Crystal	Space group	Case	Theory	Hole deformation potential Ξh [eV]
BiCaTe₄	P3̄m1	temperature: 600, bands: hse06, carriers: holes, doping: 19	strained cells' levels (r²SCAN, without spin-orbit coupling)	3.1
Bi₄Cu₃La₃	I4̄3d	temperature: 900, bands: hse06, carriers: holes, doping: 19	strained cells' levels (r²SCAN, without spin-orbit coupling)	1.4
CdAs2	I4122	temperature: 300, bands: hse06, carriers: holes, doping: 19	strained cells' levels (r²SCAN, without spin-orbit coupling)	0.4
stannite CdCu₂SiTe₄	I4̄2m	temperature: 600, bands: hse06, carriers: holes, doping: 19	strained cells' levels (r²SCAN, without spin-orbit coupling)	2.1
ordered SnSe₀.₅S₀.₅	Pmn2₁	temperature: 900, bands: hse06, carriers: holes, doping: 19	strained cells' levels (r²SCAN, without spin-orbit coupling)	3.8
ordered HgAs₀.₇₅P₁.₂₅	P1	-	strained cells' levels (r²SCAN, without spin-orbit coupling)	0.6
Sn₂CuRh₂Zr₂Li	R3m	temperature: 600, bands: hse06, carriers: holes, doping: 19	strained cells' levels (r²SCAN, without spin-orbit coupling)	1.3
Al₂PbTe₄	Pccn	temperature: 600, bands: hse06, carriers: holes, doping: 19	strained cells' levels (r²SCAN, without spin-orbit coupling)	1.5
CuCsO₂	Cmcm	temperature: 600, bands: hse06, carriers: holes, doping: 19	strained cells' levels (r²SCAN, without spin-orbit coupling)	1.0
Au₂BaS₂	I4₁/amd	temperature: 600, bands: hse06, carriers: holes, doping: 19	strained cells' levels (r²SCAN, without spin-orbit coupling)	0.7
TaLiSe₂	R3̄m	temperature: 300, bands: hse06, carriers: holes, doping: 19	strained cells' levels (r²SCAN, without spin-orbit coupling)	3.1
La3Au3BiSb3	C2	-	strained cells' levels (r²SCAN, without spin-orbit coupling)	0.9